{"formula": "rhombohedral Li3Al2", "sg": "R-3m", "case": "at the r2SCAN equilibrium geometry", "xc": "PBEsol + Boltzmann transport with a constant mean free path", "remark": "not checked against measurements", "transverse orbital magnetoresistance Δρ/ρ (averaged over three axes, with field times mean free path at 100 T nm) [%]": 0.93, "transverse orbital magnetoresistance Δρ/ρ (averaged over three axes, with field times mean free path at 1000 T nm) [%]": 19, "longitudinal orbital magnetoresistance Δρ/ρ (averaged over three axes, with field times mean free path at 100 T nm) [%]": 0.38, "longitudinal orbital magnetoresistance Δρ/ρ (averaged over three axes, with field times mean free path at 1000 T nm) [%]": 13}
{"formula": "SiHMe3 adsorbed on Si(100)-(2×1), with one H on each dimer atom", "case": "coverage 0.85 per nm², intact", "xc": "RPBE-D3//r2SCAN+rVV10", "remark": "not checked against measurements", "adsorption energy (negative if bound) [eV]": -0.31}
{"formula": "Sb(NMe2)3 adsorbed on α-cristobalite SiO2(101) with 4.9 single silanols per nm²", "case": "coverage 0.61 per nm², reacted: SbC6H19N3 (with H from the surface, on O)", "xc": "RPBE-D3//r2SCAN+rVV10", "remark": "the same calculation in r2SCAN+rVV10 missed its lab check; other products may be lower", "reactive adsorption energy from the gas (negative if exothermic) [eV]": -1.18}
{"formula": "MgCp2 adsorbed on bare Co(0001)", "case": "coverage 1.19 per nm², reacted: split into MgC5H5 (on Co) and C5H5 (on Co), 5 Mg-C bonds opened", "xc": "r2SCAN+rVV10", "remark": "this method missed its lab check; other products may be lower", "reactive adsorption energy from the gas (negative if exothermic) [eV]": -2.63}
{"formula": "C_Se–V_Se complex with the vacancy across the layer in free-standing monolayer 2H-WSe2", "xc": "rev-vdW-DF2", "most stable charge with Fermi level in mid gap [e]": 0.00}
{"formula": "gas-phase dissociative ionization e⁻ + Se(NH2)(OiPr) → Se(OiPr)⁺ + NH2 + 2 e⁻", "xc": "PBE0-D3(BJ)//ωB97X-D3(BJ)", "remark": "not checked against measurements", "thermochemical threshold energy at 0 K [eV]": 10.85}
{"formula": "ferroelectric Pca2_1 Hf0.5Zr0.5O2(001) film sandwiched between W(110) electrodes under short-circuit conditions", "case": "8 cation planes thick, ordered alloy, bcc W strained to fit the film, abrupt single-domain model, polarization counted from cubic fluorite, with 1/2 H added for each outermost cation at its top interface, polarized toward the top interface, at the interface that the polarization points away from", "xc": "r2SCAN+rVV10", "remark": "not checked against measurements", "distance from the film's outermost cations to the electrode's first plane [Å]": 2.80, "buckling of the electrode's first plane [Å]": 0.23, "Bader charge of the nearer half of the electrode [e/nm²]": 3.21, "mean Bader charge of the film's outermost O [e]": -1.25, "greatest height of the film's O beyond its outermost cations [Å]": 1.49}
{"formula": "cubic scandium trialuminide", "sg": "Pm-3m", "case": "Rh in solid solution, chemical potentials bounded by the elemental phases or spontaneous vacancy formation, competing compounds not considered", "xc": "RPBE on r2SCAN geometries", "remark": "the same calculation in r2SCAN missed its lab check", "equilibrium activation energy of diffusion by Al vacancies, from its most stable site (Al-rich) [eV]": 2.91, "equilibrium activation energy of diffusion by Al vacancies, from its most stable site (Sc-rich) [eV]": 2.33}